DFT results

crystal	symmetry	functional	result
V6WMo2	Fmmm	r²SCAN	interband ε2 (3 eV) 21; interband ε2 (5 eV) 13
Y2PdAu	P4/mmm	r²SCAN	interband ε2 (0.5 eV) 41; interband ε2 (0.75 eV) 19; interband ε2 (1 eV) 14; interband ε2 (1.25 eV) 8.5; interband ε2 (1.5 eV) 5.9; interband ε2 (2 eV) 6.2
La2Al7	P-3m1	r²SCAN	interband ε2 (0.5 eV) 81; interband ε2 (0.75 eV) 70; interband ε2 (1 eV) 42; interband ε2 (1.25 eV) 39; interband ε2 (1.5 eV) 36; interband ε2 (2 eV) 33
BaRhGa2	Pmmn	r²SCAN	interband ε2 (3 eV) 5.5; interband ε2 (5 eV) 4.3
CaAg2Ga3	C2/m	r²SCAN	interband ε2 (0.5 eV) 117; interband ε2 (0.75 eV) 75; interband ε2 (1 eV) 53; interband ε2 (1.25 eV) 35; interband ε2 (1.5 eV) 28; interband ε2 (2 eV) 20
Zr2CN	C2/c	r²SCAN	interband ε2 (0.5 eV) 30; interband ε2 (0.75 eV) 14; interband ε2 (1 eV) 4.7; interband ε2 (1.25 eV) 2.3; interband ε2 (1.5 eV) 3.2; interband ε2 (2 eV) 3.1
VNi15Ge4	P4/mmm	r²SCAN	interband ε2 (0.5 eV) 36; interband ε2 (0.75 eV) 53; interband ε2 (1 eV) 67; interband ε2 (1.25 eV) 70; interband ε2 (1.5 eV) 58; interband ε2 (2 eV) 29
SrCaCuSe3	Cmcm	r2SCAN+rVV10	interband ε2 (3 eV) 0.55; interband ε2 (5 eV) 6.9
Ti5SiSb2	I4/mcm	r²SCAN	interband ε2 (3 eV) 13; interband ε2 (5 eV) 11
Sc4MgIr5	P4/mmm	r²SCAN	interband ε2 (3 eV) 7.3; interband ε2 (5 eV) 17
NbRh5	Cmmm	r²SCAN	interband ε2 (0.5 eV) 150; interband ε2 (0.75 eV) 110; interband ε2 (1 eV) 72; interband ε2 (1.25 eV) 58; interband ε2 (1.5 eV) 51; interband ε2 (2 eV) 38
Cu2PdGeSe4	I-42m	r²SCAN	interband ε2 (3 eV) 3.8; interband ε2 (5 eV) 6.2
La3RuAl3Si2	P-62m	r²SCAN	interband ε2 (3 eV) 22; interband ε2 (5 eV) 7.9
Ba3BiTe2O9	P-3m1	r²SCAN	interband ε2 (3 eV) 3.1; interband ε2 (5 eV) 3.7
Ti5Fe4Ir	P4/mmm	r²SCAN	interband ε2 (3 eV) 20; interband ε2 (5 eV) 10
ScFe2Ge2	I4/mmm	r²SCAN	interband ε2 (3 eV) 11; interband ε2 (5 eV) 9.7
ErNiSi3	Cmmm	r²SCAN	interband ε2 (0.5 eV) 34; interband ε2 (0.75 eV) 24; interband ε2 (1 eV) 16; interband ε2 (1.25 eV) 19; interband ε2 (1.5 eV) 18; interband ε2 (2 eV) 20
Sc2AgSn	P4/mmm	r²SCAN	interband ε2 (3 eV) 12; interband ε2 (5 eV) 9.3
La2HfPt4Ge3	P-4m2	r²SCAN	interband ε2 (0.5 eV) 80; interband ε2 (0.75 eV) 42; interband ε2 (1 eV) 22; interband ε2 (1.25 eV) 16; interband ε2 (1.5 eV) 14; interband ε2 (2 eV) 13
Ti2RhAl	F-43m	r²SCAN	interband ε2 (0.5 eV) 27; interband ε2 (0.75 eV) 2.6; interband ε2 (1 eV) 4.7; interband ε2 (1.25 eV) 17; interband ε2 (1.5 eV) 27; interband ε2 (2 eV) 42
AgGe2SiP4	Fmm2	r²SCAN	interband ε2 (3 eV) 12; interband ε2 (5 eV) 13
ScPd9In2	P4/mmm	r²SCAN	interband ε2 (0.5 eV) 67; interband ε2 (0.75 eV) 45; interband ε2 (1 eV) 30; interband ε2 (1.25 eV) 21; interband ε2 (1.5 eV) 24; interband ε2 (2 eV) 29
ScZrCoRu	F-43m	r²SCAN	interband ε2 (3 eV) 20; interband ε2 (5 eV) 14
Y3Cu2Zn7	R-3m	r²SCAN	interband ε2 (3 eV) 8.3; interband ε2 (5 eV) 8.0
Ba4Zn6F19	I23	r²SCAN	interband ε2 (3 eV) 0.05; interband ε2 (5 eV) 0.02
Sc2HfNb3N6	C2/m	r²SCAN	interband ε2 (3 eV) 4.4; interband ε2 (5 eV) 5.0
PtZnIn4	P4/mmm	r²SCAN	interband ε2 (0.5 eV) 50; interband ε2 (0.75 eV) 40; interband ε2 (1 eV) 38; interband ε2 (1.25 eV) 31; interband ε2 (1.5 eV) 25; interband ε2 (2 eV) 24
Ag5Al4	I4/mmm	r²SCAN	interband ε2 (0.5 eV) 109; interband ε2 (0.75 eV) 83; interband ε2 (1 eV) 52; interband ε2 (1.25 eV) 40; interband ε2 (1.5 eV) 30; interband ε2 (2 eV) 16
Au5Zn4Bi	P4/mmm	r²SCAN	interband ε2 (0.5 eV) 131; interband ε2 (0.75 eV) 98; interband ε2 (1 eV) 63; interband ε2 (1.25 eV) 32; interband ε2 (1.5 eV) 24; interband ε2 (2 eV) 23
Ba4SrAl6	P-6m2	r²SCAN	interband ε2 (3 eV) 13; interband ε2 (5 eV) 3.9
YFe3Ga2	P6/mmm	r²SCAN	interband ε2 (3 eV) 12; interband ε2 (5 eV) 7.7
La2IrAg	P21/m	r²SCAN	interband ε2 (0.5 eV) 78; interband ε2 (0.75 eV) 38; interband ε2 (1 eV) 21; interband ε2 (1.25 eV) 16; interband ε2 (1.5 eV) 15; interband ε2 (2 eV) 17